Calculated properties

V3AuN (space group Cmmm, no. 65)
functional: r²SCAN
partial DOS of V 3d states at E_F per eV and V atom: 1.04
partial DOS of Au 5d states at E_F per eV and Au atom: 0.16
partial DOS of N 2p states at E_F per eV and N atom: 0.086

Sr2CaP4 (space group Fdd2, no. 43)
functional: r²SCAN+rVV10
electron effective mass along the c axis: 0.37 m₀
electron effective mass along [010]: 0.43 m₀
electron m* (∥ a): 3.3 m₀

Y3CuS (space group Pnma, no. 62)
functional: r²SCAN
ε_2^inter(3 eV): 6.8
ε_2^inter(5 eV): 6.2

RbSr2SbCl8 (space group P2/m, no. 10)
functional: r²SCAN+rVV10
number of electrons in occupied 4p states per Rb atom: 6.0
DOS-weighted average of E − E_VBM over occupied Rb 4p states: -8.82 eV
number of electrons in occupied 5s states per Sb atom: 2.0
DOS-weighted average of E − E_VBM over occupied Sb 5s states: -6.99 eV
number of electrons in occupied 5p states per Sb atom: 1.9
number of electrons in occupied 3p states per Cl atom: 5.7